DFT results

At the ωB97M-V//ωB97X-D3(BJ) level, the gas-phase dissociation MoCl(NCMe)2⁺ → MoCl(NCMe) + MeCN⁺ (NCMe: acetonitrile) (remark: not checked against measurements; a ground state's spin is unsure) shows a ΔE of dissociation at 0 K of 7.19 eV.
At the ωB97M-V//ωB97X-D3(BJ) level, the gas-phase fragmentation of Al(O)H⁺ to O⁺ and neutral AlH (remark: not checked against measurements) shows a ΔE of dissociation at 0 K of 9.23 eV.